First-principles data

| compound | space group | system | method | remark | result |
|---|---|---|---|---|---|
| amorphous mixed oxide of indium, gallium and zinc in the atomic proportions 2:1:3 | - | H atom (of a hydroxyl; nearest O at 1.009 and 1.60 Å; its O has Zn at 1.97 Å (which has 4 O), Ga at 2.18 Å (5 O), In at 2.26 Å (6 O)) at interstitial H (charge -1; as a hydroxyl; nearest metals Ga at 2.4 Å, Zn at 2.5 Å, Zn at 2.5 Å, In at 2.5 Å and Zn at 2.6 Å) | LAK on r2SCAN geometries | such values missed their lab check, which had only other elements; a learned potential made the glass; it may ionize in a larger cell; metals trap two of the electrons, and in HSE06 such forms are almost never as stable as charge +1; includes a lasting rearrangement of the glass | quadrupole coupling C_Q of ²H 0.163 MHz; field-gradient asymmetry η 0.07 |
| reaction GeH$_{2}$Br(g) + e⁻ → GeHBr⁺(g) + H(g) + 2e⁻ | - | - | PBE0-D3(BJ)//ωB97X-D3(BJ) | not checked against measurements | thermochemical threshold energy at 0 K 11.02 eV |
| loss of one Cl atom from adsorbed SiCl$_{2}$ to the Mo(110) surface, leaving SiCl* and Cl* | - | - | RPBE//rev-vdW-DF2 | not checked against measurements | reaction energy (each species adsorbed separately) -1.46 eV |
| amorphous InGaO_x (In/Ga = 1/1) | - | Ga atom (bonded to 4 O; 3.95 Å from the defect) at an O vacancy (charge +2; the missing O was bonded to 2 In and 1 Ga; nearest metals In at 2.2 Å, In at 2.4 Å, Ga at 2.8 Å, Ga at 3.1 Å and Ga at 3.4 Å) | LAK on r2SCAN geometries | such values missed their lab check; a learned potential made the glass; includes a lasting rearrangement of the glass | quadrupole coupling C_Q of ⁷¹Ga 17.7 MHz |
| interstitial H in amorphous InGaZnO4 (cooled at 270 K/ps) | - | mean over sites | HSE | a learned potential made the glass; probably too shallow; leaves out levels buried in the valence band, so may be too shallow | filled Kohn-Sham level of H relative to the conduction band minimum (charge -1) -2.01 eV |
| m-HfO$_{2}$ | - | Ba on the Hf site (Ba$_\text{Hf}$), total magnetic moment 1 μB for q = +1 and 0 μB for q = 0 | HSE | from an extrapolated curve; such barriers missed their lab check, and real ones can be far lower | classical capture barrier from the configuration-coordinate curves (electron capture at charge +1) 1.82 eV |
| the gas-phase dissociation HfCl4(CO) → HfCl3(CO) + Cl | - | - | B2GP-PLYP-D3(BJ)//ωB97X-D3(BJ) | not checked against measurements | bond dissociation energy at 0 K 4.72 eV |
| Br$_{2}$(a) → 2 Br(a) on MoSi$_{2}$(112) (tetragonal, Si termination) | - | - | r2SCAN+rVV10//rev-vdW-DF2 | not checked against measurements | reaction energy (each species adsorbed separately) -2.83 eV |
| beta-Ga$_{2}$O$_{3}$ | - | P on the Ga site (P$_\text{Ga}$), tetrahedrally coordinated Ga site, q = +2, without scattering by free carriers, orientation-averaged | r2SCAN + T-matrix and Boltzmann transport | this method missed its lab check on dopants that give free carriers; the defect's scattering is probably a little low | lattice thermal conductivity at 300 K (1e17 defects/cm³) 18.7 W/(m K); lattice thermal conductivity at 300 K (1e18 defects/cm³) 18.7 W/(m K); lattice thermal conductivity at 300 K (1e19 defects/cm³) 18.3 W/(m K); lattice thermal conductivity at 300 K (1e20 defects/cm³) 15.6 W/(m K); lattice thermal conductivity at 300 K (1e21 defects/cm³) 9.15 W/(m K) |
| gas-phase dissociation Si(NSi2H6)⁺ → Si + NSi2H6⁺ (rearranged) | - | - | ωB97M-V//ωB97X-D3(BJ) | not checked against measurements | dissociation energy at 0 K 4.12 eV |
| cubic Ir | Fm$\bar{3}$m | cleavage through a sheet of interstitial H in the (111) plane, Γ_H = 3.91 nm⁻² (1 per 4 primitive 2D cells), cell charge q = 0, cut between atomic planes spaced by 2.22 Å, post-cleavage state with H on the geometry-optimized surface | r²SCAN | - | Bader charge of H -0.06 e; shortest H-Ir distance 1.585 Å; height of H above the outermost host atom 1.58 Å |
| aqueous conversion of [Cr(C3H2O4)(H2O)4]⁺ (octahedral, quartet, ligand bound by 2 carboxyl O) to [Cr(C3H3O4)(OH)(H2O)4]⁺ (octahedral, quartet, ligand bound by 1 carboxyl O, protonated at carboxyl O) | - | balanced by liquid water; ligand, in any protonation state: malonate | r2SCAN-D4/SMD//B3LYP-D4 with no outer waters | not checked against measurements | standard Gibbs energy change at 25 °C 31.2 kJ/mol |